Computed values

We ran hybrid DFT (HSE06) on the zinc–vacancy pair moving on the beryllium sublattice in wurtzite beryllia (path: the lowest for long-range travel within one plane, charge -2) (remark: a rival form or path lies close; not checked against measurements) and found that its lowest principal value of the elastic dipole difference, saddle point minus orientation-averaged ground state (positive = expansive) is -5.3 eV, its second-largest eigenvalue of the migration dipole tensor P_sad − ⟨Pgs⟩, ground state averaged over its orientations, positive sign for dilation is -1.2 eV and its max. principal value of the migration dipole tensor, transition state minus orientational average of the ground state (> 0 for expansion) is 5.8 eV.

When Sn migration by the interstitial mechanism in zinc-blende GaP (F-43m) (path: the lowest for long-range travel, charge +2) is calculated with hybrid DFT (HSE06) (remark: a rival form or path lies close; not checked against measurements), the lowest principal value of the elastic dipole difference, saddle point minus orientation-averaged ground state (positive = expansive) is -3.7 eV, the second-largest eigenvalue of the migration dipole tensor P_sad − ⟨Pgs⟩, ground state averaged over its orientations, positive sign for dilation is 0.4 eV and the max. principal value of the migration dipole tensor, transition state minus orientational average of the ground state (> 0 for expansion) is 2.0 eV.